DFT results

YZnSn (space group P63/mmc), As substituting for Sn, 1 in 12 by DFT-LDA → D(E) averaged from about 0.4 eV below to about 0.4 eV above EF 0.250 states/eV per atom
tetragonal YOs2Si2 (space group I4/mmm) by hybrid DFT (HSE06) (remark: doubtful: it includes the strain energy of another functional's geometry) → ΔEf -0.83 eV atom⁻¹
tetragonal Ti2FePdSb2 (space group I-42d) by DFT (r2SCAN) → electron band mass 1.53 m0
YIr2 (space group P63/mmc) by DFT (PBEsol) → D(E) averaged from about 0.4 eV below to about 0.4 eV above EF 0.583 states/eV per atom
tetragonal TaRu2In (space group P4/mmm) by PET-MAD-S 1.6 (machine-learned potential) → lowest ω_opt(Γ) (< 0 if imaginary) 107.5 cm^-1
tetragonal Ti2Ni2CuAl5 (space group P4/mbm) by HSE12 → calculated bandgap energy 0.00 eV
NbW2SSe5 (space group Cm) by rev-vdW-DF2 → cell volume per atom 20.5 Å³/atom
monoclinic WAs2 (tungsten diarsenide) (space group C2/m), (010)-oriented surface, 9.9 Å film by DFT (PBEsol) → calculated bandgap energy 0.00 eV
hexagonal YAuSi (space group P6_3/mmc), Ga dopant on a Si site, 1 in 8 by DFT (r2SCAN) → D(E) averaged from about 0.4 eV below to about 0.4 eV above EF 0.405 states/eV per atom
CaYO4 (space group Cm), (010) surface, 5.6 Å film by DFT (PBEsol) → D(E) averaged from about 0.2 eV below to about 0.2 eV above EF 1.136 states/eV per atom
orthorhombic Ba2Au3Zn4Sn (space group C222), neutral Sn on the Au site (4-fold site), 30-atom cell, from the pure elements by hybrid DFT (HSE06) (remark: doubtful: it includes the strain energy of another functional's geometry) → defect formation enthalpy ΔHf 0.09 eV
rhombohedral Ni2CuAl2 (space group R3m), (11-20)-oriented surface, 6.7 Å film by DFT (r2SCAN) → work function Φ 4.44 eV
tetragonal GaSb (gallium antimonide) (space group P4_2/mnm), neutral Sb vacancy defect, 32-atom cell by hybrid DFT (HSE06) → calculated largest energy gap near the Fermi level 0.318 eV, calculated gap between the highest occupied and lowest unoccupied levels 0.000 eV; vs experiment: undoped GaSb (sphalerite, F-43m): band gap = 0.72 eV
TiRh2Al3, (110) film, about 8 Å thick (on the ordered crystal's own axes) by vdW-DF3-opt1 → D(E) averaged from about 0.2 eV below to about 0.2 eV above EF 0.651 states/eV per atom
MgHg2SeTe2 (space group Cm), (010) surface, 9.0 Å film by LAK → VBM depth below vacuum 5.56 eV
Ga2TeSe (space group P63mc), sheet, 1 layer by PET-MAD-S 1.6+D3(BJ) (machine-learned potential) → cleavage energy 0.30 J/m2
hexagonal SrNi2Al9 (space group P6/mmm), neutral Ni vacancy defect, 24-atom cell by AM05 → D(E) averaged from about 0.4 eV below to about 0.4 eV above EF 0.337 states/eV per atom
In3AlAs4 (space group I-42m), neutral As-on-Al antisite, 40-atom cell, from the pure elements by r2SCAN+D3(BJ)-ATM (remark: doubtful) → defect formation enthalpy ΔHf 2.59 eV
tetragonal La2Ir3PtSn4 (space group P-4m2), neutral Sn vacancy defect (site 2 of 3), 30-atom cell, from the pure elements by hybrid DFT (HSE06) (remark: doubtful: it includes the strain energy of another functional's geometry) → defect formation enthalpy ΔHf 3.13 eV
trigonal MnCu3Al6 (space group P3m1), (11-20)-oriented surface, 6.1 Å film by DFT (r2SCAN) → work function Φ 4.56 eV
HfZrMoRh (space group F-43m), neutral Rh-on-Zr antisite, 32-atom cell by DFT (r2SCAN) → average outward relaxation of the first-neighbor shell around the defect -0.046 Å, maximum host-atom displacement 0.131 Å
Cs2MnSnTe4 (space group P-1), Bi substituting for Mn, 1 in 4 by hybrid DFT (HSE06) (remark: doubtful: the moment doesn't fit the electron count, so bands are partly filled on this k-mesh) → calculated largest energy gap near the Fermi level 1.237 eV, calculated gap between the highest occupied and lowest unoccupied levels 0.000 eV, cell spin magnetic moment 15 μB, largest single-site spin moment (m_max) 4.618 μB
tetragonal Ru2PtGa3 (space group P4/mmm) by r2SCAN+rVV10+SOC → cell volume per atom 13.7 Å³/atom
AuCuIn (space group I4/mmm), (001) surface, 13.6 Å film by PET-MAD-S 1.6 (machine-learned potential) → surface formation energy 0.72 J/m2
orthorhombic Y2Rh2In (space group Immm), (010)-oriented surface, 5.8 Å film by hybrid DFT (HSE06) (remark: doubtful: it includes the strain energy of another functional's geometry) → surface formation energy 1.43 J/m2
trigonal Cr2Ti3NbN6 (space group P3m1) by DFT (r2SCAN) → D(E) averaged from about 0.4 eV below to about 0.4 eV above EF 0.340 states/eV per atom, DOS spin polarization near EF -5.47 %, largest single-site spin moment (m_max) 2.479 μB
tetragonal VIr3In2 (space group P4/mmm), (101)-oriented surface, 5.6 Å film by DFT (r2SCAN) → D(E) averaged from about 0.2 eV below to about 0.2 eV above EF 0.683 states/eV per atom
hexagonal Y3NiCu2Al3 (space group P-62m) by optPBE-vdW → calculated bandgap energy 0.00 eV
Au2CuAlTe4 (space group I-42m), Zn substituting for Cu, 1 in 4 by DFT (PBEsol) → ΔE_sub -0.58 eV
MgTiTa2O8 (space group C2), neutral Ta vacancy (8-fold site), 48-atom cell, from the pure elements by r2SCAN+D3(BJ) (remark: doubtful) → defect formation enthalpy ΔHf 17.35 eV
tetragonal SrHF (strontium hydride fluoride) (space group P4/nmm), (100)-oriented surface, 14.3 Å film by PBEsol+D3 → electron affinity 1.07 eV
tetragonal V4N3 (space group I4/mmm), Ti dopant on a vanadium site (5-fold site), 1 in 20 by BEEF-vdW (remark: doubtful: it includes the strain energy of another functional's geometry) → ΔE_sub -1.19 eV